At the r2SCAN level, orthorhombic La₇Sn₃C₂ [Cmmm, orthorhombic] shows an orbital-resolved DOS at EF for La 5d (eV⁻¹ per La atom) of 0.65, an orbital-resolved DOS at EF for La 4f (eV⁻¹ per La atom) of 0.077, an orbital-resolved DOS at EF for Sn 5s (eV⁻¹ per Sn atom) of 0.024, an orbital-resolved DOS at EF for Sn 5p (eV⁻¹ per Sn atom) of 0.30 and an orbital-resolved DOS at EF for C 2p (eV⁻¹ per C atom) of 0.15.
According to r2SCAN, monoclinic Na₂PaIrO₆ [C2/m, monoclinic] has an orbital-resolved DOS at EF for Pa 6d (eV⁻¹ per Pa atom) of 0.093, an orbital-resolved DOS at EF for Pa 5f (eV⁻¹ per Pa atom) of 0.23, an orbital-resolved DOS at EF for Ir 5d (eV⁻¹ per Ir atom) of 1.54 and an orbital-resolved DOS at EF for O 2p (eV⁻¹ per O atom) of 0.17.
According to r2SCAN, tetragonal ZrRhCu₂ [I4̄m2, tetragonal] has an orbital-resolved DOS at EF for Zr 4d (eV⁻¹ per Zr atom) of 0.81, an orbital-resolved DOS at EF for Rh 4d (eV⁻¹ per Rh atom) of 0.25 and an orbital-resolved DOS at EF for Cu 3d (eV⁻¹ per Cu atom) of 0.082.
At the r2SCAN level, monoclinic Hf₂PtAu₆ [C2/m, monoclinic] shows an orbital-resolved DOS at EF for Hf 5d (eV⁻¹ per Hf atom) of 0.69, an orbital-resolved DOS at EF for Pt 5d (eV⁻¹ per Pt atom) of 0.19 and an orbital-resolved DOS at EF for Au 5d (eV⁻¹ per Au atom) of 0.084.
At the r2SCAN level, orthorhombic ThInH [Cmcm, orthorhombic] shows an orbital-resolved DOS at EF for Th 6d (eV⁻¹ per Th atom) of 0.52, an orbital-resolved DOS at EF for Th 5f (eV⁻¹ per Th atom) of 0.20, an orbital-resolved DOS at EF for In 5s (eV⁻¹ per In atom) of 0.014, an orbital-resolved DOS at EF for In 5p (eV⁻¹ per In atom) of 0.11 and an orbital-resolved DOS at EF for H 1s (eV⁻¹ per H atom) of 0.012.
According to r2SCAN, hexagonal LaIn₂ [P6/mmm, hexagonal] has an orbital-resolved DOS at EF for La 5d (eV⁻¹ per La atom) of 0.83, an orbital-resolved DOS at EF for La 4f (eV⁻¹ per La atom) of 0.11, an orbital-resolved DOS at EF for In 5s (eV⁻¹ per In atom) of 0.054 and an orbital-resolved DOS at EF for In 5p (eV⁻¹ per In atom) of 0.26.
According to r2SCAN, hexagonal Nb₅Al₄ [P6₃/mcm, hexagonal] has an orbital-resolved DOS at EF for Nb 4d (eV⁻¹ per Nb atom) of 0.72 and an orbital-resolved DOS at EF for Al 3p (eV⁻¹ per Al atom) of 0.20.
At the r2SCAN level, tetragonal La₄Ni₂Ru [I4̄2d, tetragonal] shows an orbital-resolved DOS at EF for La 5d (eV⁻¹ per La atom) of 0.31, an orbital-resolved DOS at EF for La 4f (eV⁻¹ per La atom) of 0.036, an orbital-resolved DOS at EF for Ni 3d (eV⁻¹ per Ni atom) of 0.11 and an orbital-resolved DOS at EF for Ru 4d (eV⁻¹ per Ru atom) of 0.12.